DFT results

Compound & Space group & Case & Theory & Remark & Result \\
\hline
bixbyite indium(III) oxide & Ia-3 & O self-interstitial, charge -1, spin 1/2, about C1 symmetry, nucleus: In with 7 O at 2.18 to 2.43 Å, 2.43 Å from the atom with the most spin & HSE & this charge is never the stable one & ¹¹⁵In nuclear quadrupole coupling constant 132 MHz; quadrupolar asymmetry parameter ηQ 0.23; Voronoi spin population of the atom -0.003 electrons; s-projected spin magnetization within the atom's PAW sphere -0.002 electrons; Np↑ − Np↓ in the atom's PAW sphere -0.002 electrons \\
InGaZnO₄ (IGZO) & P2/m & Sn dopant on a Ga site paired with a Ga monovacancy, Ga and Zn ordered in rows, charge -1, spin 1/2, about C1 symmetry, nucleus: In with 6 O at 2.09 to 2.25 Å, 4.81 Å from the atom with the most spin & DD-PBE0 on HSE06 geometries & this charge is never the stable one & ¹¹⁵In nuclear quadrupole coupling constant 198 MHz; Voronoi spin population of the atom 0.000 electrons \\